Calculated properties

formula	symmetry	case	theory	remark	result	experiment
Li4HF3	#221	under uniaxial strain of +0.75% in the [111] direction	rSCAN	-	effective mass of electrons 1.22 mₑ	-
B6As	R-3m	-	PET-OMAD-S (machine-learned potential)	-	volume 9.2 Å³ per atom	-
BAl3P2As2	#35	-	HSE	-	calculated minimum direct band gap 1.539 eV	-
Sn2NiCoIn2	#160	-	SCAN	-	density of states within about 0.2 eV of the Fermi energy 0.549 states/eV per atom	-
SnGe4Si7	#8	-3% isotropic strain within the (010) plane	GGA-PBEsol	-	volume 21.0 Å³ per atom	-
CdLiLaAs2	#156	-	RPA@r2SCAN	-	formation enthalpy -0.99 eV/atom	-
XeC2O4F2	#12	-	r2SCAN+D3(BJ)	-	effective mass of electrons 2.12 mₑ	-
Cu2SrO3	#59	at p = 10 GPa	r²SCAN	-	volume 12.1 Å³ per atom	-
Ni2Ir4Ti2B	#139	-	MACE-MPA-0 (machine-learned potential)	-	Voigt–Reuss–Hill shear modulus 107.3 GPa; Hill Young's modulus EH 283.5 GPa; c11 474.0 GPa; c12 174.9 GPa; c13 174.4 GPa; c33 394.4 GPa	-
Ti2Sn3S6Se4	P3m1	-	r2SCAN+D3(BJ)	-	calculated minimum direct band gap 0.454 eV	-
FeCrNb4B4	#83	-	GGA-PBEsol	-	formation enthalpy -0.69 eV/atom	-
CoPd2	Immm	+0.75% biaxial strain in the (001) plane	PBEsol+DMFT	-	largest lasting magnetic moment of any d shell in the paramagnetic regime 1.875 μ_B; maximum instantaneous local moment of a d shell 1.990 μ_B	-
AgCo5Al6	Cmmm	-	GGA-PBEsol	-	bulk modulus 172 GPa	-
Ru3Ge	P63/mmc	-	HSE	without LO-TO splitting	top zone-centre optical mode 268 cm^-1	-
CdMgSrSi2	#131	-	r²SCAN	-	density of states within about 0.2 eV of the Fermi energy 0.309 states/eV per atom; Voigt–Reuss–Hill shear modulus 37.21 GPa; Hill Young's modulus EH 92.10 GPa; c11 119.2 GPa; c12 15.78 GPa; c13 37.68 GPa	-
PdCo4Ni	#156	-	GGA-PBEsol	-	volume 11.2 Å³ per atom	-
HfSn2F8	#12	+0.75% isotropic strain within the (001) plane	rev-vdW-DF2	-	unit cell dimension a 10.30 Å; b-axis lattice constant 7.679 Å; lattice parameter c 5.010 Å; density 5.016 g/cm³; mean nearest-neighbour distance 2.071 Å; d_min(Hf–first shell) 1.995 Å	-
In2B3N5	#119	-	B3LYP	-	calculated minimum direct band gap 2.114 eV	-
InBa2O3F	#129	-	HSE06+BSE	-	n at 589 nm including e–h interaction 1.994	-
CdPd5Sb	#123	in the unit cell of Pd5InSb	BEEF-vdW	-	density of states within about 0.2 eV of the Fermi energy 0.341 states/eV per atom	-
Pt2CoSc3	#123	at p = 4 GPa	GGA-PBEsol	doubtful	magnetization M 0.06 Bohr magnetons per atom	-
Ca2Ir2Al	Immm	-1.5% uniaxial strain along [001]	GGA-PBEsol	-	density of states within about 0.2 eV of the Fermi energy 0.417 states/eV per atom; elastic strain energy 1.577 meV/atom; σ_uniaxial (tensile > 0) -1.669 GPa	-
IrLi4O4	#87	-	HISS	not the ground state	magnetization M 0.33 Bohr magnetons per atom	-
Ag3V	#139	-	GGA-PBEsol	not the ground state	longitudinal acoustic velocity (polycrystalline average) 4.229 km/s; vt (polycrystal) 2.086 km/s; Debye temperature derived from elastic moduli 275.1 K	-
Al2Fe9Ge	#164	-	r²SCAN	-	density of states within about 0.4 eV of the Fermi energy 0.435 states/eV per atom; spin polarization near EF -24.88 %; Voigt–Reuss–Hill shear modulus 70.07 GPa; Hill Young's modulus EH 183.6 GPa; c11 301.6 GPa; c12 112.5 GPa	-
Hg3Zn3S4Se2	P3m1	-	HSE	-	volume 24.0 Å³ per atom	-
Cu7AgO4	#12	-	GGA-PBEsol	-	effective mass of electrons 0.86 mₑ	-
vanadium dioxide (VO2)	#205	in the unit cell of SnO2	r²SCAN	-	density of states within about 0.4 eV of the Fermi energy 0.701 states/eV per atom; spin polarization near EF 100 %; maximum local spin moment 1.434 μ_B	-
MgCu2Cl4	#121	-	HSE	-	calculated Eg 3.43 eV	-
zinc telluride (ZnTe)	#181	-2% isotropic strain within the (10-10) plane	GGA-PBEsol	-	direction-averaged hole mass mh (harmonic mean) 0.099 mₑ; elastic strain energy 7.742 meV/atom; mean in-plane stress σ∥ (positive = tensile) -2.228 GPa	unstrained ZnTe (zinc blende, F-43m): hole mass 0.6 m_e (single value)
TaTi4C5	#87	at p = 15 GPa	HSE	-	volume 9.7 Å³ per atom	-
Cu3Au	#25	-	PET-OMAD-S (machine-learned potential)	-	Voigt–Reuss–Hill shear modulus 45.77 GPa; Hill Young's modulus EH 125.0 GPa; Poisson's ratio from the Hill-averaged bulk and shear moduli 0.366; longitudinal acoustic velocity (polycrystalline average) 4.168 km/s; vt (polycrystal) 1.918 km/s; Debye temperature derived from elastic moduli 274.1 K	Cu3Au (fcc, Fm-3m): Young's modulus 114.74 GPa (polycrystal); Cu3Au (ordered L1_2, Pm-3m): Debye temperature 285 K (calorimetric)